Simulation summary

optB88-vdW//rev-vdW-DF2 predicts that the reaction SiH3SiH2* → SiH3* + SiH2* on Ni(111) (remark: the same calculation in rev-vdW-DF2 missed its lab check; the path may rise further; a lower path, on which other bonds change too, may exist; only an estimate, as no saddle converged; further bonds break past the saddle) has a forward barrier Ea,fwd, referenced to the adsorbed reactant of 0.54 eV.
rev-vdW-DF2 gives CH3NH* dissociation to CH3* + NH* on Al3Ta(110)-Al (remark: this method missed its lab check; the program warned about an electronic state) a forward barrier Ea,fwd, referenced to the adsorbed reactant of 2.06 eV.
rev-vdW-DF2 predicts that the reaction Rh(cod)(Cp)* → Rh(cyclo[CCHCHCHCH])(cod)* + H* on Rh(111) precovered with 10.2 H per nm² (1.57 nm² cell, cod: 1,5-cyclooctadiene) (remark: this method missed its lab check on clean surfaces' barriers; the barrier may be too high, as the path starts above the reactants' lowest state) has a forward barrier Ea,fwd, referenced to the adsorbed reactant of 0.42 eV and a ΔETS relative to the clean surface (gas-phase reference for both) of 0.10 eV.
rev-vdW-DF2 gives SiI4* dissociation to SiI3* + I* on Ni-terminated δ-Ni2Si(100) (cell axes ordered b < a < c) (remark: this method missed its lab check; the saddle has no imaginary mode on a rigid slab; the barrier may be too low, as DFT didn't follow the whole path; it probably has a faster way to split; the saddle is mainly another motion than the bond's breaking) a forward barrier Ea,fwd, referenced to the adsorbed reactant of 0.01 eV and a transition-state energy relative to the gas-phase reactant of -1.99 eV.
optB88-vdW//rev-vdW-DF2 predicts that the bond scission of adsorbed CH3CH2CH2C that gives CH3CH2CHC* and H* on ruthenium (10-11) (remark: the same calculation in rev-vdW-DF2 missed its lab check) has a forward barrier Ea,fwd, referenced to the adsorbed reactant of 0.58 eV.
RPBE//rev-vdW-DF2 predicts that the bond scission of adsorbed CH2CHCH2 that gives CH2CHCH* and H* on iridium (211) has a forward barrier Ea,fwd, referenced to the adsorbed reactant of 0.72 eV.
optB88-vdW//rev-vdW-DF2 predicts that the bond scission of adsorbed MoOF that gives MoF* and O* on molybdenum (110) (remark: the same calculation in rev-vdW-DF2 missed its lab check) has a forward barrier Ea,fwd, referenced to the adsorbed reactant of 0.65 eV.
r2SCAN+rVV10//rev-vdW-DF2 predicts that the reaction Al(CH2CHCH2)Cl2* → AlCl2* + CH2CHCH2* on Al/Ni-terminated NiAl(110) (remark: the same calculation in rev-vdW-DF2 missed its lab check) has a forward barrier Ea,fwd, referenced to the adsorbed reactant of 0.24 eV and a transition-state energy relative to the gas-phase reactant of -1.84 eV.
r2SCAN+rVV10//rev-vdW-DF2 gives the reaction SiH4* → SiH3* + H* on Cu(111) (remark: the same calculation in rev-vdW-DF2 missed its lab check) a forward barrier Ea,fwd, referenced to the adsorbed reactant of 0.01 eV and a transition-state energy relative to the gas-phase reactant of -0.63 eV.
r2SCAN+rVV10//rev-vdW-DF2 predicts that the splitting of adsorbed SiHCl2 into adsorbed SiCl2 and one hydrogen adatom on the silicon-terminated (210) face of TiSi (axis lengths b < c < a) (remark: the same calculation in rev-vdW-DF2 missed its lab check) has a forward barrier Ea,fwd, referenced to the adsorbed reactant of 0.47 eV.
rev-vdW-DF2 predicts that the elementary step SiHOH* → OH* + SiH* over the Si termination of hexagonal MoSi2(10-11) (remark: this method missed its lab check) has a forward barrier Ea,fwd, referenced to the adsorbed reactant of 0.23 eV.
RPBE//rev-vdW-DF2 predicts that the decomposition of adsorbed SiHN(C(CH3)(NCH(CH3)2))(CH(CH3)2) to adsorbed SiN(C(CH3)(NCH(CH3)2))(CH(CH3)2) and an adsorbed hydrogen atom on the silicon-terminated (111) surface of NiSi2 has a forward barrier Ea,fwd, referenced to the adsorbed reactant of 0.38 eV.